Simulation summary

amorphous InGaZnO4 (cooled at 3 K/ps), O atom (bonded to 2 Ga and 1 Zn; 2.48 Å from the defect) at an O vacancy (charge 0; the missing O was bonded to 1 In, 1 Ga and 2 Zn; nearest metals In at 1.5 Å, Ga at 1.8 Å, Zn at 2.2 Å, Zn at 2.7 Å and Ga at 3.5 Å) / HSE06 on r2SCAN geometries (remark: such values missed their lab check; a learned potential made the glass; includes a lasting rearrangement of the glass) / ¹⁷O quadrupole coupling constant (C_Q) -4.04 MHz
amorphous Ga2O3, O atom (bonded to 3 Ga at 1.84 to 1.89 Å), quenched structure 1, no defects / HSE06 on r2SCAN geometries (remark: such values missed their lab check; a learned potential made the glass) / ¹⁷O quadrupole coupling constant (C_Q) 5.89 MHz
amorphous InGaZnO_x (In/Ga/Zn molar ratio 2/1/1), O atom (bonded to 1 In, 1 Ga and 1 Zn at 1.79 to 2.15 Å), quenched structure 5, no defects / HSE06 on r2SCAN geometries (remark: such values missed their lab check; a learned potential made the glass) / ¹⁷O quadrupole coupling constant (C_Q) 4.59 MHz